CH3CH2OH* + Br* → CH3CH2O* + HBr* step on the (110) surface of W | harmonic transition-state theory on r²SCAN+rVV10//rev-vdW-DF2 (remark: the same calculation in rev-vdW-DF2 missed its lab check on barriers) | log₁₀(k_1/s⁻¹), forward step, per site with θ = 1 for each adsorbed reactant, T = 200 °C: -0.9 | log₁₀(k_1/s⁻¹), forward step, per site with θ = 1 for each adsorbed reactant, T = 300 °C: 1.6 | log₁₀(k_1/s⁻¹), forward step, per site with θ = 1 for each adsorbed reactant, T = 400 °C: 3.3 | log10(k_rev/s⁻¹) at 300 °C, per site at unit coverages: 9.7
isolated Ru atom on substrate-free 1H-WS2 single layer with two side-by-side through-thickness S divacancies, initial adsorption site, periodic layer of 77 atoms per supercell | HSE06+rVV10 on r²SCAN+rVV10 geometries | highest occupied level relative to vacuum on the atom side: -5.60 eV | lowest unoccupied level relative to vacuum on the atom side: -4.52 eV
amorphous In-Ga-Zn-O (In:Ga:Zn = 4:2:3), In atom (neighbours O at 2.10, 2.27, 2.35 and 2.48 Å; nearest metal Zn at 3.13 Å; 1.5 Å from the defect) with the most spin in its sphere at an O vacancy (charge +1; the missing O was bonded to 1 In, 1 Ga and 1 Zn; nearest metals In at 1.5 Å, Zn at 2.1 Å, Zn at 2.8 Å, Ga at 3.2 Å and Ga at 3.4 Å) | HSE06 on r²SCAN geometries (remark: a learned potential made the glass; this form is never the stable one in HSE06) | s-orbital spin population in the atom's PAW sphere: 0.210 electrons | l = 1 projected spin population in the atom's PAW augmentation sphere: 0.067 electrons | d-orbital spin population in the atom's PAW sphere: 0.000 electrons
Pca2₁ HfO2 with 6.25% Al on cation sites, compensated by vacancies on 1.56% of O sites, film constrained in plane to the (111) net of the polar phase, biaxially strained by +1%, own lowest-energy orientation, alloy modeled by one Hf30Al2O63 SQS | PBEsol (remark: not checked against measurements) | theoretical energy gap (counting any defect levels): 3.73 eV
Sc-doped polar orthorhombic (Pca2_1) Hf0.5Zr0.5O2 with Sc on 6.25% of cation sites, compensating vacancies on 1.56% and uncompensated vacancies on 3.12% of the O sites, unstressed, one Hf15Zr15Sc2O61 SQS, +P to −P along the lowest unconstrained path located, 32 f.u. switched | r²SCAN+rVV10 | volume per cation site at the transition state: 33.35 Å^3 | theoretical energy gap (at the transition state): 1.48 eV
glassy In2O3, O atom (of a hydroxyl; neighbours In at 2.10 Å (which has 4 O), In at 2.13 Å (5 O); H at 0.983 Å; 0.98 Å from the defect) at interstitial H (charge +1; as a hydroxyl; nearest metals In at 2.7 Å, In at 2.8 Å, In at 3.1 Å, In at 3.2 Å and In at 3.2 Å) | LAK with a full core hole on r²SCAN geometries (remark: such values missed their lab check; a learned potential made the glass; includes a lasting rearrangement of the glass) | O K-edge absorption onset shift relative to the same atom without the defect: 1.98 eV | shift in the center of gravity of the O K-edge absorption relative to the same atom without the defect: 1.28 eV
copper (Cu) (space group Fm-3m), one-dimensional strain normal to (110), laterally clamped | r2SCAN (remark: past the first instability in r2SCAN) | tensile stress (true) at 51% extension: 22.4 GPa | tensile stress (true) at 54% extension: 22.3 GPa | tensile stress (true) at 57% extension: 22.2 GPa | tensile stress (true) at 60% extension: 22.1 GPa | tensile stress (true) at 63% extension: 21.9 GPa
CCN* on Si-terminated t-MoSi2(112) | RPBE//rev-vdW-DF2 (remark: the same calculation in rev-vdW-DF2 missed its lab check) | ΔE_f (vs. CH4(g), NH3(g), H2(g)): 4.28 eV
Ir(111) (clean surface), surface Ir atom (bonded to 9 Ir, and to Br of the adsorbate; 0.1 Å above the adsorbate-free surface's top heavy atom; one of 5 alike) beside reacted SiBr4 (split into Br2Si (on Ir) and 2 × Br (on Ir)), surface coverage 0.98 nm⁻² | PBEsol ΔSCF on r²SCAN+rVV10 geometries (remark: its lab check passed, but had no case like this; other products may be lower) | binding energy of the Ir 4f7/2 photoemission line (zero at the Fermi level, calibrated using one measured line): 60.50 eV | Ir 4f7/2 chemical shift referenced to the substrate's own Ir 4f7/2 line: -0.31 eV
ZB indium phosphide, point defect Au_{In}, net magnetization 3 μB (q = +1), 2 μB (q = 0) | HISS + one-dimensional multiphonon theory with HSE06 coupling (remark: the spin is unsure; such values missed their lab check badly, and real capture can be far faster) | direct multiphonon hole capture cross-section at 300 K, charge state 0: 2.8e-14 cm²
two-atom system of uncharged Mn and Zr in free space, lowest-lying state found, rV(r)/(Z_1Z_2) in atomic units | scalar-relativistic r²SCAN (remark: not checked against measurements) | φ(r = 0.25 Å): 0.178 | φ(r = 0.3 Å): 0.141 | φ(r = 0.35 Å): 0.109 | φ(r = 0.4 Å): 0.0867 | φ(r = 0.45 Å): 0.0701 | φ(r = 0.5 Å): 0.0570
amorphous InGaZnO4 of low density (4.75 g/cm³), O atom (bonded to 2 In and 1 Ga at 1.91 to 2.12 Å), defect-free, quenched sample 8 | LAK on r²SCAN geometries (remark: such values missed their lab check; a learned potential made the glass) | nuclear quadrupole coupling constant C_Q of ¹⁷O: 5.70 MHz